Calculated properties

r2SCAN+rVV10 run on non-crystalline Si3N4 with 4.3 surface NH2 and 4.3 surface NH per square nanometer, reaction Mo(PhEt)2 → Mo(PhEt)* + PhEt (Mo(PhEt)2 = bis(ethylbenzene)molybdenum) at a full inhibitor layer of acetylacetone (enol) (bound by Hacac + NH2* → C5H7O2* + NH3; 3.4 per nm²), less one molecule per cell,, slab cell with a surface area of 1.16 nm² (remark: not checked against measurements; crowded by its periodic images; from a constrained structure, not a true saddle; its edge-sharing tetrahedra may be unusually reactive; one patch of a glass that a learned potential made; the slab has a lower form; the true top may be higher) finished: ETS − EIS, with the adsorbed state as initial state (IS) = 3.44 eV
HSE06-D3(BJ)//r2SCAN+rVV10 run on (2×1)-reconstructed Si0.5Ge0.5(100) surface with each dimer atom terminated by one chlorine atom, etch step (*Ge)2SiCl2 + HCl(g) → (*Ge)SiCl3 + *GeH (HCl breaking the Si-Ge back bond; once the site has reacted with 1 Cl2), reacting Si: initial d(Si-Cl) = 2.03, 2.09 Å, d(Si-Ge) = 2.37, 2.43 Å, 2.37 Å bond broken, 1.22 nm² supercell (remark: r2SCAN+rVV10 missed its lab check on barriers; a lower path may exist; includes the strain of a crowded layer; one random arrangement of the alloy; other bonds change too) finished: E(TS) − E(adsorbed reactants) = 1.80 eV, E(TS) − E(separated reactants) = 1.61 eV, back-reaction barrier = 1.48 eV, overall energy barrier (largest rise from any state to a later one) = 1.80 eV
r2SCAN+rVV10 run on 2×1-reconstructed Si(100) with both atoms of each dimer terminated by one H apiece, reaction Si-H* + BCl3 → Si-Cl* + BHCl2, slab cell with a surface area of 1.18 nm² (remark: this method missed its lab check on barriers) finished: ETS − EIS, with the adsorbed state as initial state (IS) = 0.61 eV, apparent barrier (transition state vs. separated reactants) = 0.35 eV
optB88-vdW//r2SCAN+rVV10 run on bare tungsten(110), reaction SiMe2(nBu)(NMe2) → C8H20NSi* + H* (by C-H scission; SiMe2(nBu)(NMe2) = butyl(dimethylamino)dimethylsilane), slab cell with a surface area of 1.13 nm² (remark: r2SCAN+rVV10 missed its lab check on barriers; crowded by its periodic images) finished: ETS − EIS, with the adsorbed state as initial state (IS) = 0.41 eV, apparent barrier (transition state vs. separated reactants) = -1.08 eV